First-principles data

Compound, Space group, System, Theory, Result
LuBiO2Cl2, Amm2, -, r2SCAN+rVV10, density 6.88 g/cm³; energy above competing phases 74 meV/atom; cohesive energy 4.94 eV/atom
VCr2B2C, Cmmm, no spin, r²SCAN, bulk modulus 315 GPa
CaMo6S8, R-3, -, r²SCAN, volume 18.6 Å³/atom
CsAuCl2, Pa-3, -, r²SCAN, density 4.29 g/cm³; energy above competing phases 37 meV/atom; cohesive energy 3.00 eV/atom